{"formula": "AlS", "sg": "#194", "xc": "r²SCAN+rVV10", "κ_lat along the a axis at 300 K from the phonon Boltzmann equation in r2SCAN [W m⁻¹ K⁻¹]": 57.30, "lattice thermal conductivity along the b axis at 300 K (BTE, r2SCAN) [W m⁻¹ K⁻¹]": 57.30, "phonon mean-free-path at a normalised accumulated thermal conductivity of 0.5 at 300 K (Peierls–Boltzmann equation, r²SCAN) [nm]": 114.1, "lattice contribution to the thermal conductivity at 300 K (directional average, single isotope per element, r2SCAN + BTE) [W m⁻¹ K⁻¹]": 40.05, "four-phonon contribution to the total scattering rate of heat-carrying phonons at 300 K (BTE, r2SCAN) [%]": 11.1, "largest eigenvalue of κ_lat (r2SCAN, phonon BTE, T = 300 K) [W m⁻¹ K⁻¹]": 57.30}
{"formula": "In2BiP", "sg": "I-42d", "xc": "r²SCAN+rVV10", "remark": "without scattering by electrons", "κ_lat along the a axis at 300 K from the phonon Boltzmann equation in r2SCAN [W m⁻¹ K⁻¹]": 5.75, "lattice thermal conductivity along the b axis at 300 K (BTE, r2SCAN) [W m⁻¹ K⁻¹]": 5.75, "c-axis lattice thermal conductivity at 300 K from the Boltzmann transport equation with r2SCAN [W m⁻¹ K⁻¹]": 4.88, "lattice contribution to the thermal conductivity at 300 K (directional average, single isotope per element, r2SCAN + BTE) [W m⁻¹ K⁻¹]": 5.47, "largest eigenvalue of κ_lat (r2SCAN, phonon BTE, T = 300 K) [W m⁻¹ K⁻¹]": 5.75}
{"formula": "TlInS2-III", "xc": "r²SCAN+rVV10", "κ_lat along the a axis at 300 K from the phonon Boltzmann equation in r2SCAN [W m⁻¹ K⁻¹]": 1.83, "lattice thermal conductivity along the b axis at 300 K (BTE, r2SCAN) [W m⁻¹ K⁻¹]": 1.83, "c-axis lattice thermal conductivity at 300 K from the Boltzmann transport equation with r2SCAN [W m⁻¹ K⁻¹]": 1.30, "phonon mean-free-path at a normalised accumulated thermal conductivity of 0.5 at 300 K (Peierls–Boltzmann equation, r²SCAN) [nm]": 7.9, "lattice contribution to the thermal conductivity at 300 K (directional average, single isotope per element, r2SCAN + BTE) [W m⁻¹ K⁻¹]": 1.66, "four-phonon contribution to the total scattering rate of heat-carrying phonons at 300 K (BTE, r2SCAN) [%]": 14.0}
{"formula": "ottemannite Sn2S3", "xc": "r²SCAN+rVV10", "κ_lat along the a axis at 300 K from the phonon Boltzmann equation in r2SCAN [W m⁻¹ K⁻¹]": 0.97, "lattice thermal conductivity along the b axis at 300 K (BTE, r2SCAN) [W m⁻¹ K⁻¹]": 4.51, "c-axis lattice thermal conductivity at 300 K from the Boltzmann transport equation with r2SCAN [W m⁻¹ K⁻¹]": 0.77, "phonon mean-free-path at a normalised accumulated thermal conductivity of 0.5 at 300 K (Peierls–Boltzmann equation, r²SCAN) [nm]": 13.9, "lattice contribution to the thermal conductivity at 300 K (directional average, single isotope per element, r2SCAN + BTE) [W m⁻¹ K⁻¹]": 2.13, "four-phonon contribution to the total scattering rate of heat-carrying phonons at 300 K (BTE, r2SCAN) [%]": 12.0}
{"formula": "Ge2SeS", "sg": "Pmc21", "xc": "r²SCAN+rVV10", "κ_lat along the a axis at 300 K from the phonon Boltzmann equation in r2SCAN [W m⁻¹ K⁻¹]": 9.52, "lattice thermal conductivity along the b axis at 300 K (BTE, r2SCAN) [W m⁻¹ K⁻¹]": 3.39, "c-axis lattice thermal conductivity at 300 K from the Boltzmann transport equation with r2SCAN [W m⁻¹ K⁻¹]": 1.59, "phonon mean-free-path at a normalised accumulated thermal conductivity of 0.5 at 300 K (Peierls–Boltzmann equation, r²SCAN) [nm]": 28.0, "lattice contribution to the thermal conductivity at 300 K (directional average, single isotope per element, r2SCAN + BTE) [W m⁻¹ K⁻¹]": 5.06, "four-phonon contribution to the total scattering rate of heat-carrying phonons at 300 K (BTE, r2SCAN) [%]": 10.3}
{"formula": "TlPt2Se3", "sg": "#164", "xc": "r²SCAN+rVV10", "κ_lat along the a axis at 300 K from the phonon Boltzmann equation in r2SCAN [W m⁻¹ K⁻¹]": 4.23, "lattice thermal conductivity along the b axis at 300 K (BTE, r2SCAN) [W m⁻¹ K⁻¹]": 4.23, "c-axis lattice thermal conductivity at 300 K from the Boltzmann transport equation with r2SCAN [W m⁻¹ K⁻¹]": 0.74, "phonon mean-free-path at a normalised accumulated thermal conductivity of 0.5 at 300 K (Peierls–Boltzmann equation, r²SCAN) [nm]": 37.8, "lattice contribution to the thermal conductivity at 300 K (directional average, single isotope per element, r2SCAN + BTE) [W m⁻¹ K⁻¹]": 3.19, "four-phonon contribution to the total scattering rate of heat-carrying phonons at 300 K (BTE, r2SCAN) [%]": 8.9}
{"formula": "LaGeSe3", "sg": "#14", "xc": "r²SCAN+rVV10", "κ_lat along the a axis at 300 K from the phonon Boltzmann equation in r2SCAN [W m⁻¹ K⁻¹]": 1.20, "lattice thermal conductivity along the b axis at 300 K (BTE, r2SCAN) [W m⁻¹ K⁻¹]": 1.47, "c-axis lattice thermal conductivity at 300 K from the Boltzmann transport equation with r2SCAN [W m⁻¹ K⁻¹]": 1.26, "phonon mean-free-path at a normalised accumulated thermal conductivity of 0.5 at 300 K (Peierls–Boltzmann equation, r²SCAN) [nm]": 21.9, "lattice contribution to the thermal conductivity at 300 K (directional average, single isotope per element, r2SCAN + BTE) [W m⁻¹ K⁻¹]": 1.31, "four-phonon contribution to the total scattering rate of heat-carrying phonons at 300 K (BTE, r2SCAN) [%]": 6.2}
{"formula": "PtSiSb", "sg": "#61", "xc": "DFT-r2SCAN", "κ_lat along the a axis at 300 K from the phonon Boltzmann equation in r2SCAN [W m⁻¹ K⁻¹]": 19.88, "lattice thermal conductivity along the b axis at 300 K (BTE, r2SCAN) [W m⁻¹ K⁻¹]": 14.90, "c-axis lattice thermal conductivity at 300 K from the Boltzmann transport equation with r2SCAN [W m⁻¹ K⁻¹]": 11.51, "phonon mean-free-path at a normalised accumulated thermal conductivity of 0.5 at 300 K (Peierls–Boltzmann equation, r²SCAN) [nm]": 117.6, "lattice contribution to the thermal conductivity at 300 K (directional average, single isotope per element, r2SCAN + BTE) [W m⁻¹ K⁻¹]": 15.62, "four-phonon contribution to the total scattering rate of heat-carrying phonons at 300 K (r2SCAN) [%]": 3.2}
{"formula": "Mg5Se4S", "sg": "Immm", "xc": "DFT-r2SCAN", "κ_lat along the a axis at 300 K from the phonon Boltzmann equation in r2SCAN [W m⁻¹ K⁻¹]": 6.43, "lattice thermal conductivity along the b axis at 300 K (BTE, r2SCAN) [W m⁻¹ K⁻¹]": 5.62, "c-axis lattice thermal conductivity at 300 K from the Boltzmann transport equation with r2SCAN [W m⁻¹ K⁻¹]": 5.16, "phonon mean-free-path at a normalised accumulated thermal conductivity of 0.5 at 300 K (Peierls–Boltzmann equation, r²SCAN) [nm]": 137.6, "lattice contribution to the thermal conductivity at 300 K (directional average, single isotope per element, r2SCAN + BTE) [W m⁻¹ K⁻¹]": 5.82, "four-phonon contribution to the total scattering rate of heat-carrying phonons at 300 K (BTE, r2SCAN) [%]": 10.9}
{"formula": "MgGa2GeN4", "sg": "#121", "xc": "DFT-r2SCAN", "κ_lat along the a axis at 300 K from the phonon Boltzmann equation in r2SCAN [W m⁻¹ K⁻¹]": 89.19, "lattice thermal conductivity along the b axis at 300 K (BTE, r2SCAN) [W m⁻¹ K⁻¹]": 89.19, "c-axis lattice thermal conductivity at 300 K from the Boltzmann transport equation with r2SCAN [W m⁻¹ K⁻¹]": 89.60, "phonon mean-free-path at a normalised accumulated thermal conductivity of 0.5 at 300 K (Peierls–Boltzmann equation, r²SCAN) [nm]": 316.2, "lattice contribution to the thermal conductivity at 300 K (directional average, single isotope per element, r2SCAN + BTE) [W m⁻¹ K⁻¹]": 97.18, "four-phonon contribution to the total scattering rate of heat-carrying phonons at 300 K (BTE, r2SCAN) [%]": 2.2}
{"formula": "Y2AlTe", "sg": "#63", "xc": "DFT-r2SCAN", "remark": "without scattering by electrons; metallic, and in good metals electrons carry most of the heat; the lattice part leaves out scattering by electrons, so may be too high", "κ_lat along the a axis at 300 K from the phonon Boltzmann equation in r2SCAN [W m⁻¹ K⁻¹]": 10.57, "lattice thermal conductivity along the b axis at 300 K (BTE, r2SCAN) [W m⁻¹ K⁻¹]": 4.07, "c-axis lattice thermal conductivity at 300 K from the Boltzmann transport equation with r2SCAN [W m⁻¹ K⁻¹]": 10.62, "lattice contribution to the thermal conductivity at 300 K (directional average, single isotope per element, r2SCAN + BTE) [W m⁻¹ K⁻¹]": 8.55, "largest eigenvalue of κ_lat (r2SCAN, phonon BTE, T = 300 K) [W m⁻¹ K⁻¹]": 10.62}
{"formula": "Ag2BeSiSe4", "sg": "#82", "xc": "r²SCAN+rVV10", "κ_lat along the a axis at 300 K from the phonon Boltzmann equation in r2SCAN [W m⁻¹ K⁻¹]": 0.88, "lattice thermal conductivity along the b axis at 300 K (BTE, r2SCAN) [W m⁻¹ K⁻¹]": 0.88, "c-axis lattice thermal conductivity at 300 K from the Boltzmann transport equation with r2SCAN [W m⁻¹ K⁻¹]": 0.59, "phonon mean-free-path at a normalised accumulated thermal conductivity of 0.5 at 300 K (Peierls–Boltzmann equation, r²SCAN) [nm]": 4.5, "lattice contribution to the thermal conductivity at 300 K (directional average, single isotope per element, r2SCAN + BTE) [W m⁻¹ K⁻¹]": 0.79, "four-phonon contribution to the total scattering rate of heat-carrying phonons at 300 K (dispersion-corrected r2SCAN) [%]": 29.6}
{"formula": "RbAgHfTe3", "sg": "#11", "xc": "DFT-r2SCAN", "κ_lat along the a axis at 300 K from the phonon Boltzmann equation in r2SCAN [W m⁻¹ K⁻¹]": 0.50, "lattice thermal conductivity along the b axis at 300 K (BTE, r2SCAN) [W m⁻¹ K⁻¹]": 1.44, "c-axis lattice thermal conductivity at 300 K from the Boltzmann transport equation with r2SCAN [W m⁻¹ K⁻¹]": 0.64, "phonon mean-free-path at a normalised accumulated thermal conductivity of 0.5 at 300 K (Peierls–Boltzmann equation, r²SCAN) [nm]": 21.7, "lattice contribution to the thermal conductivity at 300 K (directional average, single isotope per element, r2SCAN + BTE) [W m⁻¹ K⁻¹]": 0.94, "four-phonon contribution to the total scattering rate of heat-carrying phonons at 300 K (BTE, r2SCAN) [%]": 11.3}
{"formula": "YScO2(O2)", "sg": "#11", "xc": "DFT-r2SCAN", "κ_lat along the a axis at 300 K from the phonon Boltzmann equation in r2SCAN [W m⁻¹ K⁻¹]": 10.90, "lattice thermal conductivity along the b axis at 300 K (BTE, r2SCAN) [W m⁻¹ K⁻¹]": 13.34, "c-axis lattice thermal conductivity at 300 K from the Boltzmann transport equation with r2SCAN [W m⁻¹ K⁻¹]": 10.88, "phonon mean-free-path at a normalised accumulated thermal conductivity of 0.5 at 300 K (Peierls–Boltzmann equation, r²SCAN) [nm]": 37.6, "lattice contribution to the thermal conductivity at 300 K (directional average, single isotope per element, r2SCAN + BTE) [W m⁻¹ K⁻¹]": 11.73, "four-phonon contribution to the total scattering rate of heat-carrying phonons at 300 K (BTE, r2SCAN) [%]": 3.0}
{"formula": "Y2Sc2Ga2O", "sg": "#139", "xc": "DFT-r2SCAN", "remark": "without scattering by electrons; metallic, and in good metals electrons carry most of the heat; the lattice part leaves out scattering by electrons, so may be too high", "κ_lat along the a axis at 300 K from the phonon Boltzmann equation in r2SCAN [W m⁻¹ K⁻¹]": 10.79, "lattice thermal conductivity along the b axis at 300 K (BTE, r2SCAN) [W m⁻¹ K⁻¹]": 10.79, "c-axis lattice thermal conductivity at 300 K from the Boltzmann transport equation with r2SCAN [W m⁻¹ K⁻¹]": 3.91, "lattice contribution to the thermal conductivity at 300 K (directional average, single isotope per element, r2SCAN + BTE) [W m⁻¹ K⁻¹]": 8.57, "largest eigenvalue of κ_lat (r2SCAN, phonon BTE, T = 300 K) [W m⁻¹ K⁻¹]": 10.79}
{"formula": "NaBC", "sg": "#194", "xc": "DFT-r2SCAN", "κ_lat along the a axis at 300 K from the phonon Boltzmann equation in r2SCAN [W m⁻¹ K⁻¹]": 114.59, "lattice thermal conductivity along the b axis at 300 K (BTE, r2SCAN) [W m⁻¹ K⁻¹]": 114.59, "c-axis lattice thermal conductivity at 300 K from the Boltzmann transport equation with r2SCAN [W m⁻¹ K⁻¹]": 26.53, "phonon mean-free-path at a normalised accumulated thermal conductivity of 0.5 at 300 K (Peierls–Boltzmann equation, r²SCAN) [nm]": 52.2, "lattice contribution to the thermal conductivity at 300 K (directional average, single isotope per element, r2SCAN + BTE) [W m⁻¹ K⁻¹]": 95.36, "four-phonon contribution to the total scattering rate of heat-carrying phonons at 300 K (BTE, r2SCAN) [%]": 10.0}